First-principles data

AlH3(N(CH3)3) adsorbed on Al/Ir-terminated IrAl(110) precovered with 6.8 Cl per nm², periodic surface cell of 1.02 square nanometres
functional: rev-vdW-DF2
remark: it may split as it lands
largest Al-H bond length inside the adsorbate: 1.94 Å